Computed values

FePd$_5$Sb (space group P4/mmm), $\mathrm{Va_{Sb}}^{0}$ center, 28-atom supercell, elemental reference states by DFT (PBEsol) -> E$_f$ 3.5 eV
K3TiTa2O9 (space group P-3m1), neutral O interstitial, 30-atom cell, from the pure elements by DFT (r2SCAN) -> E$_f$ 1.3 eV
COZr$_4$ (space group Pnc2), $\mathrm{Zr_{i}}^{0}$ center, 24-atom supercell, elemental reference states by r²SCAN+SOC (remark: doubtful: it includes the strain energy of another functional's geometry) -> E$_f$ 5.1 eV
CO$_3$Tl$_2$ (space group C2/m), $\mathrm{Va_{Tl}}^{0}$ center (4-fold site), 36-atom supercell, elemental reference states by DFT (PBEsol) -> E$_f$ 2.2 eV